DFT results

Calculations on the etch step (*N)2SnF2 + HF(g) + H2O(g) → (*N)SnF3···*NH + H2O(g) (HF adding across the Sn-N back bond, with H2O as the proton's relay; once the site has reacted with 1 HF; Sn in place of the reacting Si atom; the site also has a dative bond to *NH2) on β-Si$_{3}$N$_{4}$(0001) with a mixed termination of 6.0 NH$_{2}$ nm⁻² and 6.0 NH nm⁻² (simulation cell of 1.50 nm²) with r2SCAN+rVV10 (remark: charges from the smooth valence density) yield a QTAIM charge of the reacting Sn atom in the transition state of 2.48 e, a QTAIM charge of the reacting N atom in the transition state of -2.06 e, a QTAIM charge of the reacting F atom in the transition state of -0.78 e and a QTAIM charge of the reacting O atom in the transition state of -1.30 e.

With r2SCAN+rVV10, we obtain for the reaction OH* + CF3COOH → O2CCF3* + H2O (surface group's replacement) on hydroxylated rutile SnO2(110), with 4.7 terminal OH and 4.7 bridging OH per nm² (1.29 nm² cell) (remark: sensitive to the slab's thickness) a Bader charge of reacting Sn (TS) of 2.59 e and a Bader charge of reacting H (TS) of 0.65 e.

Calculations on the reaction O-Sn(NMe2)3* → O-Sn(NMe2)(NMeCH2)* + HNMe2 (hydrogen transfer between ligands; following O-H* + Sn(NMe2)4 → O-Sn(NMe2)3* + HNMe2; the grafted Sn is bonded to one O of the surface) on α-cristobalite SiO$_{2}$(101) surface with a single-silanol density of 4.9 nm⁻² (A = 1.63 nm² per surface cell) with r2SCAN+rVV10 yield a Bader charge of reacting Sn (TS) of 2.21 e, a Bader charge of reacting C (TS) of -0.11 e, a Bader charge of reacting H (TS) of 0.43 e and a Bader charge of reacting N (TS) of -1.19 e.